Computed values

- hafnium zirconate (space group Pc), Ga–Sc complex (GaHf–ScHf), polar orthorhombic phase, Hf and Zr in alternate (001) planes, charge -1, spin 1/2, about C1 symmetry, nucleus: Zr with 7 O at 2.02 to 2.34 Å, 2.34 Å from the atom with the most spin: r²SCAN on HSE06 geometries (remark: this charge is never the stable one) ⁹¹Zr nuclear quadrupole coupling constant (NQCC) -43.0 MHz, integrated spin magnetization in the atom's Voronoi volume -0.008 electrons
- monoclinic ZrO2 (space group P21/c), Pt on Zr's site, charge -3, spin 1/2, about C1 symmetry, nucleus: Zr with 7 O at 2.08 to 2.31 Å and 1 Pt at 2.79 Å, 2.79 Å from the atom with the most spin: HSE06 hybrid DFT (remark: not checked against measurements; this charge is never the stable one) ⁹¹Zr nuclear quadrupole coupling constant (NQCC) 18.0 MHz, asymmetry parameter of the electric-field-gradient (EFG) tensor 0.68